Simulation summary

tetragonal ordered In₀.₁₂₅Ga₀.₈₇₅ (I4/mmm) by r²SCAN (remark: doubtful: the cell and its end members may not have kept one structure) -> ΔE_mix vs. I4/mmm In and I4/mmm Ga 29.26 meV per atom
orthorhombic ordered In₀.₅Ga₀.₅ (Cmmm) by PET-OMat-S (machine-learned potential) -> ΔE_mix vs. I4/mmm In and I4/mmm Ga 26.63 meV per atom